fluorine substituting for oxygen in amorphous gallium zinc oxide with Ga:Zn = 1:5, Fermi level at the conduction band minimum, against ½F2 and ½O2 / DD-PBE0 (remark: a learned potential made the glass; not checked against measurements) / standard deviation over sites of the formation energy (charge +1) 0.32 eV
an O vacancy holding one H in amorphous InGaZnO4 of low density (4.75 g/cm³), Fermi level at the conduction band minimum, against ½O2 and ½H2 / HSE06 (relaxed in HSE06) (remark: a learned potential made the glass; not checked against measurements) / standard deviation over sites of the formation energy (charge +1) 0.41 eV
an O vacancy in amorphous In-Ga oxide (In:Ga = 1:1), Fermi level at the conduction band minimum, against ½O2 / HISS (remark: a learned potential made the glass; not checked against measurements) / standard deviation over sites of the formation energy (charge +2) 0.86 eV
H_O (one H on an O site) in amorphous In-Ga-Zn oxide with In:Ga:Zn = 10:1:1, Fermi level at the conduction band minimum, against ½O2 and ½H2 / DFT-r2SCAN (remark: a learned potential made the glass; not checked against measurements) / standard deviation over sites of the formation energy (charge +1) 0.32 eV
fluorine substituting for oxygen in amorphous indium gallium oxide with In:Ga = 1:2, Fermi level at the conduction band minimum, against ½F2 and ½O2 / DD-PBE0 (remark: a learned potential made the glass; not checked against measurements; some sites trap no further electrons) / standard deviation over sites of the formation energy (charge +1) 0.36 eV
fluorine substituting for oxygen in amorphous indium zinc oxide with In:Zn = 2:1, Fermi level at the conduction band minimum, against ½F2 and ½O2 / DFT-r2SCAN (remark: a learned potential made the glass; not checked against measurements; some sites trap no further electrons) / standard deviation over sites of the formation energy (charge +1) 0.26 eV
one N atom replacing one O atom in amorphous In-Ga-Zn oxide (In:Ga:Zn atomic ratio 3:1:2), Fermi level at the conduction band minimum, against ½N2 and ½O2 / DD-PBE0 (remark: a learned potential made the glass; not checked against measurements, and a related check on crystals missed) / standard deviation over sites of the formation energy (charge +1) 0.49 eV / standard deviation over sites of the formation energy (charge -1) 0.48 eV
one F atom replacing one O atom in amorphous In-Ga-Zn oxide (In:Ga:Zn atomic ratio 1:2:1), Fermi level at the conduction band minimum, against ½F2 and ½O2 / DD-PBE0 (remark: a learned potential made the glass; not checked against measurements; some of its traps are shallow in r2SCAN, and may ionise in a larger cell) / standard deviation over sites of the formation energy (charge -1) 0.35 eV
single hydrogen atom at an oxygen vacancy site in a-In2O3, Fermi level at the conduction band minimum, against ½O2 and ½H2 / DD-PBE0 (remark: a learned potential made the glass; not checked against measurements) / standard deviation over sites of the formation energy (charge +1) 0.32 eV
interstitial H in amorphous In-Zn-O with an In/Zn atomic ratio of 1/1, Fermi level at the conduction band minimum, against ½H2 / HSE06 (relaxed in HSE06) (remark: a learned potential made the glass; not checked against measurements) / standard deviation over sites of the formation energy (charge +1) 0.18 eV
single hydrogen atom at an oxygen vacancy site in a-Ga2O3, Fermi level at the conduction band minimum, against ½O2 and ½H2 / HISS (remark: a learned potential made the glass; not checked against measurements) / standard deviation over sites of the formation energy (charge +1) 0.47 eV / standard deviation over sites of the formation energy (charge -1) 0.45 eV
one N atom replacing one O atom in amorphous In-Ga-Zn oxide (In:Ga:Zn atomic ratio 4:2:3), Fermi level at the conduction band minimum, against ½N2 and ½O2 / DFT-HSE06 (remark: a learned potential made the glass; not checked against measurements, and a related check on crystals missed; a single hole may be bound too weakly) / standard deviation over sites of the formation energy (charge 0) 0.22 eV
F on O's site in amorphous In-Ga-Zn oxide (In:Ga:Zn = 3:1:1), Fermi level at the conduction band minimum, against ½F2 and ½O2 / DD-PBE0 (remark: a learned potential made the glass; not checked against measurements; the sites that gave a value needn't be typical; some sites trap no further electrons; some of its traps are shallow in r2SCAN, and may ionise in a larger cell) / standard deviation over sites of the formation energy (charge -1) 0.66 eV
interstitial H in amorphous In-Ga-Zn oxide (In:Ga:Zn = 2:1:2), Fermi level at the conduction band minimum, against ½H2 / HISS (remark: a learned potential made the glass; not checked against measurements; some of its traps are shallow in r2SCAN, and may ionise in a larger cell) / standard deviation over sites of the formation energy (charge -1) 0.40 eV
interstitial Cl in amorphous In-Ga oxide (In:Ga = 3:1), Fermi level at the conduction band minimum, against ½Cl2 / HISS (remark: a learned potential made the glass; not checked against measurements) / standard deviation over sites of the formation energy (charge -1) 0.42 eV
O-site vacancy in amorphous quaternary In–Ga–Zn–O, In:Ga:Zn = 1:1:2, Fermi level at the conduction band minimum, against ½O2 / DD-PBE0 (remark: a learned potential made the glass; not checked against measurements; some of its traps are shallow in r2SCAN, and may ionise in a larger cell) / standard deviation over sites of the formation energy (charge 0) 0.42 eV